According to r2SCAN+D4, phosphorus sesquisulfide (P<sub>4</sub>S<sub>3</sub>) in #62 has a ρ of 2.10 g/cm^3 and an energy above the convex hull of competing phases of 7 meV per atom. In experiments on P4S3 (phase not stated), the density is 2.03 g/cm³ (290 K, orthorhombic).
At the DFT-r2SCAN level, pyrite-type palladium pernitride shows a ρ of 7.02 g/cm^3, an energy above the convex hull of competing phases of 433 meV per atom, an atomisation energy per atom of 4.14 eV per atom and a N(E<sub>F</sub>) of 0.038 per eV per atom.